First-principles data

At the hybrid DFT (HSE06) level, monoclinic Tl3TeBr (space group C2/m) (+3% biaxial strain in the (100) plane, other dimensions held) shows a theoretical band gap of 1.03 eV.
At the hybrid DFT (HSE06) level, trigonal Ti6Sn2O (space group P-3m1) shows a theoretical band gap of 0.00 eV.
According to hybrid DFT (HSE06), Nb4B2SnTe (space group P-6m2) (+1.2% uniaxial strain along [11-20]) has a theoretical band gap of 0.00 eV.
At the hybrid DFT (HSE06) level, orthorhombic ordered RbTa0.5Nb0.5O3 (space group Imm2) shows a theoretical band gap of 3.70 eV.